Computed values

Compound & Symmetry & System & Theory & Remark & Result \\
\hline
gas-phase protonolysis TS for Hf(CH₃O)₄ + PH₃ → Hf(CH₃O)₃(PH₂) + CH₃OH & - & singlet path & ωB97X-D3(BJ) & - & unsigned imaginary frequency νi 1050 cm-1; net charge of the first reactant fragment from Hirshfeld population analysis 0.06 e \\
amorphous oxide of Ga and Zn in the atomic ratio 1:1 & - & Ga atom (with a share of the trapped electrons; neighbours O at 1.86, 1.91 and 1.93 Å; nearest metal Zn at 2.43 Å; 1.45 Å from the defect) at an O vacancy (charge 0; the missing O was bonded to 1 Ga and 2 Zn; nearest metals Ga at 1.4 Å, Zn at 1.5 Å, Zn at 1.8 Å, Ga at 3.3 Å and Ga at 3.4 Å) & r2SCAN meta-GGA & not checked against measurements; a learned potential made the glass; with the core hole its sign may differ & Ga 1s binding energy shift in the initial-state approximation, relative to the Ga mean in the pristine film 0.45 eV; ΔEB(Ga 1s, initial state) with respect to the same site in the defect-free cell 0.27 eV \\
diamond (carbon) & - & substitutional zinc (Zn_C), net spin 3 μB at charge +1 and 2 μB at charge 0 & DD-r²SCAN + one-dimensional multiphonon theory with HSE06 coupling & the spin is unsure; other routes probably dominate; such values missed their lab check badly, and real capture can be far faster & direct NMP hole capture cross section, 300 K, charge state 0 3.4e-20 cm² \\
wurtzite AlN & P63mc & Ga on Al's site next to a vacancy of Al, net spin 3 μB at charge 0 and 2 μB at charge -1 & HSE06 hybrid DFT & - & acceptor ionization energy (0/1-) 1.99 eV; (0/1-) defect level below the bottom of the conduction band 3.60 eV \\
hydroxylated α-Al2O3(0001), with 15.3 bridging OH per nm² & - & band of the O-H stretch of weakly hydrogen-bonded OH bonded to two Al (the lower in wavenumber of 2 such; one mode per cell) at the reacting site before the step O-SiMe3* + AlMe3 → O-AlMe2* + SiMe4 (earlier: SiMe3(NMe2) binds at O-H and loses NMe2 as HNMe2), 1.4 nm² cell & DFT (PBEsol) & such values missed their lab check in r2SCAN+rVV10 & band position (harmonic approximation) 3716 cm-1 \\
lone Sc atom on a substrate-free pristine InSe single layer & - & where it lands & r²SCAN+rVV10 & this method missed its lab check & distance from the sheet's mid-plane 3.54 Å \\
vacant O site near the boundary between non-crystalline ZrO₂ and non-crystalline Al₂O₃ & - & 0.9 Å into the amorphous Al2O3 from interface 1 & HSE06 hybrid DFT & one site in one model; a metastable level; includes a wider rearrangement of the stack; a lower structure may be missing; this method missed its lab check & +2/+1 trap level above the valence band edge of amorphous ZrO₂ 4.55 eV \\
diamond cubic Si & Fd-3m & Zn on Si's site next to interstitial Si, net spin 0 μB at charge +2 and 1 μB at charge +1 & DD-r²SCAN + one-dimensional multiphonon theory with HSE06 coupling & it has rearranged away from the named sites; other routes probably dominate; such values missed their lab check badly, and real capture can be far faster & direct NMP hole capture cross section, 300 K, charge state +1 7.7e-24 cm² \\